First-principles data

Q: What does DFT-PBEsol give for a (110) film of Ba2Zn (about 12 Å thick)?
A: The electron work function is 2.5 eV.

Task: estimate the N12 result for orthorhombic Ti<sub>3</sub>CN<sub>2</sub> (space group #63).
Answer: theoretical band-gap energy 0.0 eV

Task: estimate the r2SCAN0 result for a Ge-on-O substitution in rhombohedral IrCa<sub>4</sub>O<sub>6</sub> (space group #167) (1 in 24) (remark: doubtful).
Answer: theoretical largest energy gap near the Fermi level 1.943 eV

Q: What does optPBE-vdW give for tetragonal NdTe<sub>2</sub> (space group #129)?
A: The maximum local spin moment is 3.081 μ_B.

Q: What does DFT (r2SCAN) give for a neutral Zr vacancy in ZrRuIrAl (space group F-43m) (32-atom cell)?
A: The theoretical energy separation between the highest filled and lowest empty states is 0.000 eV.

Q: What does rigid-ion Morse (force field) give for monoclinic Zn<sub>2</sub>Ge<sub>3</sub>O<sub>8</sub> (space group #12)?
A: The lowest ω<sub>opt</sub>(Γ) (< 0 if imaginary) is 152.9 cm^-1.

Q: What does DFT (r2SCAN) give for a Hg-on-In substitution (site 1 of 2) in monoclinic Al<sub>2</sub>GaIn<sub>3</sub>Sb<sub>6</sub> (space group #3) (1 in 6)?
A: The a is 6.304 Å, the b-axis lattice constant is 6.381 Å, the c-axis length is 10.03 Å, the avg. dopant–NN distance (4 neighbors) is 2.786 Å and the per-atom volume change ΔV/V<sub>0</sub> is -0.400 %.

Task: estimate the rev-vdW-DF2 result for the neutral Sr vacancy in tetragonal SrTe<sub>2</sub> (space group #140) (48-atom cell, Te-rich).
Answer: defect formation energy 0.6 eV

Task: estimate the optPBE-vdW result for monoclinic W<sub>4</sub>Se<sub>2</sub>STe<sub>5</sub> (space group #8) (remark: doubtful: it includes the strain energy of another functional's geometry).
Answer: W<sub>4</sub>Se<sub>3</sub>Te<sub>5</sub>–W<sub>4</sub>S<sub>3</sub>Te<sub>5</sub> mixing energy (Cm endmembers as reference) 1.620 meV atom⁻¹

Task: estimate the TM result for an Ir-on-Cu substitution in chalcopyrite AlCuSe<sub>2</sub> (space group #122) (1 in 10).
Answer: net magnetic moment of the simulation cell (spin only) 2 μ_B and maximum local spin moment 1.120 μ_B

Task: estimate the r2SCAN+SOC result for a Ga-on-B substitution in tetragonal Pt<sub>4</sub>BaB<sub>4</sub> (space group #87) (1 in 12) (remark: doubtful: it includes the strain energy of another functional's geometry).
Answer: ΔE<sub>sub</sub> 0.1 eV

Q: What does hybrid DFT (HSE06) give for the (11-20) surface of UV2O6 (space group P-31m) (9.9 Å film) (remark: doubtful)?
A: The theoretical band-gap energy is 1.1 eV.